Simulation summary

Compound	System	Method	Remark	Reverse activation barrier from the separately adsorbed products [eV]
the reaction Si2H6* → SiH3SiH2* + H* on Mo(110) precovered with 5.3 Cl per nm²	1.12 nm² cell	r2SCAN+rVV10//rev-vdW-DF2	the same calculation in rev-vdW-DF2 missed its lab check on clean surfaces' barriers; the layer rearranges into a higher form than its reference, and a lower one may exist; an adsorbate has partly split; an adsorbed state may be short-lived; the top lies below the separated reactants or products	-0.04